Computed values

Compound & Symmetry & Case & Functional & Mean N–Si distance over 3 neighbors of the defect N atom in a 64-site cell with one k-point [Å] \\
\hline
diamond cubic Si & Fd$\bar{3}$m, #227 & N$_{Si}$, charge state -1, C_3v symmetry & RPBE at r²SCAN's lattice & 1.851 \\